DFT results

Within r2SCAN, Na2ScSbTe4 (P2/m) is found to have a cell parameter a of 7.549 Å, a lattice parameter b of 4.317 Å and a c-axis length of 7.877 Å.

Within OFR2, Ti$_2$Co (Fd$\bar{3}$m, cubic) (remark: doubtful: it includes the strain energy of another functional's geometry) is found to have a formation energy of -0.3 eV/atom.

Within PBEsol, the V$_{\mathrm{Mg}}^{×}$ defect in MgIn$_2$SnO$_6$ (R3, rhombohedral) (40-atom cell, from the pure elements) is found to have an energy of formation of 9.4 eV.

Within SCAN+rVV10, a two-dimensional structure of ordered SnTe$_{0.25}$S$_{1.75}$ is found to have a calculated maximum gap around the Fermi energy of 1.093 eV and a calculated energy gap between occupied and unoccupied states of 1.093 eV.

Within vdW-DF-C09, a (100) slab of YPt$_2$Cu$_2$ (I4/mmm, tetragonal) (7.5 Å film) (remark: doubtful: it includes the strain energy of another functional's geometry) is found to have a surface energy per unit area of 1.9 J/m^2.

A neutral C interstitial in Hf8Ga2C3N3 (P-3m1) (48-atom cell, from the pure elements) was studied in vdW-DF3-opt2 (remark: doubtful: it includes the strain energy of another functional's geometry), where its energy of formation equals 2.0 eV.

A (101) slab of Sc$_5$Ir$_4$In (P4/mmm, tetragonal) (9.2 Å film) was studied in r2SCAN, where its average nearest-neighbor distance equals 2.668 Å, its height difference between the highest and lowest nuclei in the film equals 8.458 Å and its shortest interatomic contact equals 2.524 Å.

A (100) slab of Bi$_2$Se$_2$Te (Immm, orthorhombic) (10.6 Å film) was studied in rev-vdW-DF2 (remark: doubtful: it includes the strain energy of another functional's geometry), where its surface energy per unit area equals 0.5 J/m^2.